DD-r²SCANH with spin-orbit coupling predicts that CdAl$_2$Sb$_2$Te [P3m1] has a minimum direct energy gap less the fundamental gap with the dielectric-dependent hybrid DD-r²SCANH of 0.00 eV. DD-r²SCANH with spin-orbit coupling gives Li3Zn2SbO6 [C2/m] a minimum direct energy gap less the fundamental gap with the dielectric-dependent hybrid DD-r²SCANH of 0.17 eV. DD-r²SCANH with spin-orbit coupling predicts that Ag2MgSiTe4 [I-4, No. 82] has a minimum direct energy gap less the fundamental gap with the dielectric-dependent hybrid DD-r²SCANH of 0.00 eV. DD-r²SCANH with spin-orbit coupling predicts that Cu$_2$MgGeTe$_4$ [I$\bar{4}$2m] has a minimum direct energy gap less the fundamental gap with the dielectric-dependent hybrid DD-r²SCANH of 0.01 eV. DD-r²SCANH with spin-orbit coupling predicts that SrLaAgS$_3$ [Pnma] has a minimum direct energy gap less the fundamental gap with the dielectric-dependent hybrid DD-r²SCANH of 0.02 eV. DD-r²SCANH with spin-orbit coupling gives KCd(CO$_3$)F [P$\bar{6}$c2] a minimum direct energy gap less the fundamental gap with the dielectric-dependent hybrid DD-r²SCANH of 0.00 eV. DD-r²SCANH with spin-orbit coupling predicts that BaAg$_2$O$_2$ [I4$_1$/amd] has a minimum direct energy gap less the fundamental gap with the dielectric-dependent hybrid DD-r²SCANH of 0.00 eV. DD-r²SCANH predicts that NaPrTe$_2$ [Fd$\bar{3}$m] (remark: 4f levels left out) has a minimum direct energy gap less the fundamental gap with the dielectric-dependent hybrid DD-r²SCANH of 0.00 eV. DD-r²SCANH with spin-orbit coupling predicts that GaAl$_2$Te$_3$ [C2/m] has a minimum direct energy gap less the fundamental gap with the dielectric-dependent hybrid DD-r²SCANH of 0.13 eV. DD-r²SCANH with spin-orbit coupling predicts that AcGaO$_3$ [Pm$\bar{3}$m] has a minimum direct energy gap less the fundamental gap with the dielectric-dependent hybrid DD-r²SCANH of 0.00 eV. DD-r²SCANH with spin-orbit coupling gives Ag2CdSiS4 [Pmn21] a minimum direct energy gap less the fundamental gap with the dielectric-dependent hybrid DD-r²SCANH of 0.00 eV. DD-r²SCANH with spin-orbit coupling gives Sr$_3$AlAs$_3$ [Cmce] a minimum direct energy gap less the fundamental gap with the dielectric-dependent hybrid DD-r²SCANH of 0.00 eV. DD-r²SCANH with spin-orbit coupling predicts that CuCdGaS$_3$ [C222$_1$] has a minimum direct energy gap less the fundamental gap with the dielectric-dependent hybrid DD-r²SCANH of 0.00 eV. DD-r²SCANH with spin-orbit coupling predicts that SbB$_3$O$_6$ [C2] has a minimum direct energy gap less the fundamental gap with the dielectric-dependent hybrid DD-r²SCANH of 0.54 eV. DD-r²SCANH with spin-orbit coupling predicts that Mg$_4$Nb$_2$O$_9$ [P$\bar{3}$c1] has a minimum direct energy gap less the fundamental gap with the dielectric-dependent hybrid DD-r²SCANH of 0.00 eV. DD-r²SCANH predicts that AlSiS [R$\bar{3}$m] has a minimum direct energy gap less the fundamental gap with the dielectric-dependent hybrid DD-r²SCANH of 0.80 eV. DD-r²SCANH with spin-orbit coupling gives Rb$_2$LiYI$_6$ [Fm$\bar{3}$m] a minimum direct energy gap less the fundamental gap with the dielectric-dependent hybrid DD-r²SCANH of 0.00 eV. DD-r²SCANH with spin-orbit coupling gives BaGeTeO$_6$ [P312] a minimum direct energy gap less the fundamental gap with the dielectric-dependent hybrid DD-r²SCANH of 0.15 eV. DD-r²SCANH with spin-orbit coupling gives K2CuNbSe4 [Fddd] a minimum direct energy gap less the fundamental gap with the dielectric-dependent hybrid DD-r²SCANH of 0.18 eV. DD-r²SCANH with spin-orbit coupling gives Mg$_5$Te$_4$S [I$\bar{4}$m2] a minimum direct energy gap less the fundamental gap with the dielectric-dependent hybrid DD-r²SCANH of 0.00 eV. DD-r²SCANH with spin-orbit coupling gives pyrochlore Y2Ti2O7 [Fd-3m] a minimum direct energy gap less the fundamental gap with the dielectric-dependent hybrid DD-r²SCANH of 0.00 eV. DD-r²SCANH with spin-orbit coupling predicts that BaPbTi$_2$O$_6$ [Amm2] has a minimum direct energy gap less the fundamental gap with the dielectric-dependent hybrid DD-r²SCANH of 0.00 eV. DD-r²SCANH with spin-orbit coupling predicts that CdZn$_2$Se$_3$ [Cc] has a minimum direct energy gap less the fundamental gap with the dielectric-dependent hybrid DD-r²SCANH of 0.00 eV. DD-r²SCANH with spin-orbit coupling gives Mg$_4$Te$_3$S [Pmm2] a minimum direct energy gap less the fundamental gap with the dielectric-dependent hybrid DD-r²SCANH of 0.00 eV. DD-r²SCANH with spin-orbit coupling predicts that In2Sn3S7 [P21/m] has a minimum direct energy gap less the fundamental gap with the dielectric-dependent hybrid DD-r²SCANH of 0.01 eV. DD-r²SCANH with spin-orbit coupling gives Sr$_4$PtO$_6$ [R$\bar{3}$c] a minimum direct energy gap less the fundamental gap with the dielectric-dependent hybrid DD-r²SCANH of 0.00 eV. DD-r²SCANH predicts that TiV$_2$O$_7$ [Pa$\bar{3}$] has a minimum direct energy gap less the fundamental gap with the dielectric-dependent hybrid DD-r²SCANH of 0.02 eV. DD-r²SCANH with spin-orbit coupling predicts that HgZn$_3$Te$_4$ [Pmn2$_1$] has a minimum direct energy gap less the fundamental gap with the dielectric-dependent hybrid DD-r²SCANH of 0.00 eV. DD-r²SCANH gives geikielite (magnesium metatitanate) [R$\bar{3}$] a minimum direct energy gap less the fundamental gap with the dielectric-dependent hybrid DD-r²SCANH of 0.02 eV. DD-r²SCANH with spin-orbit coupling predicts that BaHgSe$_2$ [Pmc2$_1$] has a minimum direct energy gap less the fundamental gap with the dielectric-dependent hybrid DD-r²SCANH of 0.06 eV. DD-r²SCANH with spin-orbit coupling predicts that I-copper(I) tetrathiomolybdate [I$\bar{4}$2m] has a minimum direct energy gap less the fundamental gap with the dielectric-dependent hybrid DD-r²SCANH of 0.36 eV. DD-r²SCANH with spin-orbit coupling gives double perovskite barium yttrium niobate a minimum direct energy gap less the fundamental gap with the dielectric-dependent hybrid DD-r²SCANH of 0.00 eV.